DFT results

Within r2SCAN, Ti₅ZrN₆ (#164) is found to have a DOS near EF (about ±0.4 eV) of 0.390 states/eV per atom. wurtzite InN (P63mc) was studied in HSEsol, where its calculated VBM–CBM gap equals 0.63 eV. In experiments on it, the band gap is 0.7 eV (approximate). the NbWMo (010) surface (#42) (11.2 Å thick film) was studied in PET-OMAD-S (machine-learned potential), where its E_surf equals 2.91 J m-2. Substitutional zinc on the silicon site in L12 Ni₃Si (on 1 of 8 sublattice sites) was studied in PBE, where its lattice constant a equals 3.514 angstrom, its average nearest-neighbor distance at the 12-coordinate dopant site equals 2.523 angstrom and its per-atom volume change ΔV/V0 equals 0.762 %. A 2D sheet of MoReS₄ (#12) (1L) was studied in PBE+D3(BJ), where its work function Φ equals 4.53 eV. the ZrNF (110) surface (#216) (9.1 Å thick film) was studied in HSE06, where its ionization potential equals 5.54 eV. Si substituting for Al (site 1 of 2) in InB2AlP4 (Amm2) (1 in 4) was studied in r2SCAN, where its lattice constant a equals 3.531 angstrom, its lattice parameter b equals 7.157 angstrom, its c equals 21.18 angstrom, its average nearest-neighbor distance at the 4-coordinate dopant site equals 2.276 angstrom and its per-atom volume change ΔV/V0 equals -0.785 %. A neutral yttrium monovacancy in YB₆ (#221) (28-atom host supercell, Y-rich regime) was studied in PBEsol, where its defect formation energy equals 3.35 eV. the Ag₂ZnSiSe₄ (100) surface (#82) (15.0 Å thick film) was studied in PBE, where its mean NN distance equals 2.392 angstrom, its separation of the film's two opposite outermost atomic planes equals 15.36 angstrom and its min. internuclear distance equals 2.216 angstrom. Substitutional tin on the germanium site (site 1 of 2) in Si₃C₂Ge (#6) (on 1 of 4 sublattice sites) was studied in PBE (remark: doubtful), where its substitution energy equals 1.48 eV. The (11-20) surface of Cd2Hg2ZnTe5 (R3m) (4.6 Å film) was studied in PBE, where its mean NN distance equals 2.738 angstrom, its separation of the film's two opposite outermost atomic planes equals 2.930 angstrom and its min. internuclear distance equals 2.602 angstrom. A neutral iridium monovacancy in RuIr (#123) (32-atom host supercell, Ir-rich regime) was studied in PBEsol, where its defect formation energy equals 3.17 eV. the HfTiO₄ (100) surface (#31) (5.8 Å thick film) was studied in PBEsol+U, where its electron affinity χ equals 3.10 eV. The (11-20) surface of CuPt-ordered InGaSb2 (R3m) (4.5 Å film) was studied in PBEsol, where its mean NN distance equals 2.659 angstrom, its separation of the film's two opposite outermost atomic planes equals 3.042 angstrom and its min. internuclear distance equals 2.607 angstrom. the MoFe₂B₄ (001) surface (#71) (12.5 Å thick film) was studied in CHGNet 0.3.0 (machine-learned potential), where its E_surf equals 1.10 J m-2. Within PW91, AlGaS₃ (#161) is found to have a formation energy from the elements of -0.78 eV atom⁻¹. Na₄CuPdF₈ (#2) was studied in PBEsol, where its maximum site-projected spin moment equals 0.695 Bohr magnetons. the tetragonal gamma-LiAlO₂ (001) surface (7.8 Å thick film) was studied in PBEsol, where its electron affinity χ equals 2.54 eV. Within r2SCAN+rVV10, a 2D sheet of BN (#187) (2L) (remark: doubtful) is found to have an electron affinity χ of 1.06 eV. Experimentally, BN (cubic, F-43m) has an electron affinity of -0.3 eV. Within PBE, a neutral silicon monovacancy in Ge₅Si (#8) (30-atom supercell at +1% equibiaxial strain parallel to (001), Si-rich growth conditions) (remark: doubtful: it includes the strain energy of another functional's geometry) is found to have a defect formation energy of 2.06 eV. Within r2SCAN, a neutral zirconium monovacancy (site 1 of 2) in Zr₃SiO₈ (#65) (24-atom supercell, referenced to the pure elements) is found to have a defect formation energy of 15.68 eV. the Cu₂TlSe₂ (100) surface (#139) (5.7 Å thick film) was studied in PBEsol, where its mean NN distance equals 2.470 angstrom, its separation of the film's two opposite outermost atomic planes equals 4.554 angstrom and its min. internuclear distance equals 2.277 angstrom. the marcasite-type RuSb₂ (010) surface (#58) (10.0 Å thick film) was studied in LDA, where its work function Φ equals 4.76 eV. The (11-20) surface of SnGe4C (P3m1) (7.8 Å film) was studied in PBE, where its ionization potential equals 4.40 eV.